Computed values

When the bismuth copper titanium oxide BiCuTiO₄ (Cmme) is calculated with r2SCAN+rVV10, the D_calc is 6.68 g/cm^3, the energy relative to the most stable decomposition products is 137 meV/atom and the energy of cohesion is 5.23 eV/atom.

We ran r2SCAN+rVV10 on NbMoO5F (Pm) and found that its D_calc is 4.80 g/cm^3 and its energy of cohesion is 6.04 eV/atom.

We ran r²SCAN on graphane (CH) (P3̄m1) and found that its D_calc is 1.59 g/cm^3, its energy relative to the most stable decomposition products is 49 meV/atom and its energy of cohesion is 5.09 eV/atom.

We ran r²SCAN on the strontium carbide SrC₂ (C2/c) and found that its D_calc is 3.46 g/cm^3, its energy relative to the most stable decomposition products is 104 meV/atom and its energy of cohesion is 5.72 eV/atom. Experiment gives SrC2 (tetragonal, I4/mmm) a density of 3.2 g/cm³.